Computed values

Crystal & Space group & System & Theory & Remark & Result \\
\hline
cubic TaN & #225 & free-standing (100) slab, 0.66 nm thick,, 3 atomic layers, 300 K, current along [011] & RPBE on rescaled r²SCAN geometries & not checked against measurements & ballistic conductance per unit width at E − E$_F$ = -0.2 eV 12.6 G₀/nm; ballistic conductance per unit width at E − E$_F$ = -0.1 eV 14.2 G₀/nm; ballistic conductance per unit width at E − E$_F$ = +0.1 eV 14.6 G₀/nm; ballistic conductance per unit width at E − E$_F$ = +0.2 eV 13.9 G₀/nm \\
trigonal Nb$_2$N & #162 & F bound to the Nb vacancy & RPBE on rescaled r²SCAN geometries & not checked against measurements & base-10 logarithm of the number of vacancies per host atom needed to bind half of the fluorine atoms at 100 °C -33.8; base-10 logarithm of the number of vacancies per host atom needed to bind half of the fluorine atoms at 400 °C -18.9; base-10 logarithm of the number of vacancies per host atom needed to bind half of the fluorine atoms at 800 °C -12.0 \\
hexagonal La2O3 & P-3m1 & F on O's site next to Hf on La's site, charge -1, spin 1/2, on the O site with 6 La at a mean 2.73 Å, about C1 symmetry, nucleus: Hf with 5 O at 2.04 to 2.13 Å, part of the defect, 4.2 Å from the atom with the most spin & DD-PBE0 on HSE06 geometries & the cell is far too small for this state & net spin within the atom's Voronoi cell 0.000 electrons \\
α-cristobalite SiO$_2$(101) with 4.9 NH$_2$ per 100 Å² & - & etch step (*O)SiF3 + HCl(g) → *OH + SiClF3(g) (HCl breaking the last Si-O back bond; once the site has reacted with 2 HF), 1.63 nm² cell & RPBE//r²SCAN+rVV10 & r2SCAN+rVV10 missed its lab check on barriers; a higher saddle may lie on the way; a proton is already shared or passed in the adsorbed state; the surface is metastable, as it has a lower form & activation energy from the adsorbed state 1.89 eV \\
GaF$_3$(01-12) with an extra GaF$_3$ formula unit & - & reaction GaI* + F* + HI(g) → GaI2* + HF(g) at the added Ga atom (originally bonded to 6 F), 2.01 nm² cell & RPBE//r²SCAN+rVV10 & not checked against measurements & ligand-uptake reaction energy -0.25 eV \\
the reaction Ni(CH2CHCH2)(Cp)* → Ni(CH2CCH2)(Cp)* + H* on Ni-terminated δ-Ni2Si(100) (axes b < a < c) precovered with 13.4 Si per nm² & - & 1.05 nm² cell & r²SCAN+rVV10//rev-vdW-DF2 & the same calculation in rev-vdW-DF2 missed its lab check on clean surfaces' barriers; the surface itself rearranges & activation energy (E$_a$) relative to the adsorbed reactant state 2.67 eV; saddle-point energy with respect to the gaseous reactant 0.07 eV \\
amorphous InZnO_x (In/Zn = 1/1) & - & Zn atom (bonded to 4 O at 1.88 to 2.11 Å), defect-free, quenched sample 7 & r²SCAN with semicore states & such values missed their lab check; a learned potential made the glass & ⁶⁷Zn quadrupole coupling C_Q (eQV_zz/h) -27.9 MHz \\
Si–Ge bond oxidation in SiH(GeH$_3$)$_2$-GeH$_3$ (SiGe model cluster) by aqueous ClO⁻ & - & 3 further explicit waters, etchant at 1 mol/L, multistep oxidation & ωB97M-V/SMD//B3LYP-D4 & this method missed its lab check; the change with temperature is unreliable; only the oxidant's O transfer was searched, and its Cl transfer may be much faster; ωB97M-V's barriers for Ge and SiGe are far above those from measured etch rates & effective activation Gibbs energy at 80 °C (maximum rise above the lowest preceding minimum, reactants included) 76.1 kJ/mol; log10 k (Eyring, per bond, k in s⁻¹, 80 °C, 1 M etchant) 1.6 \\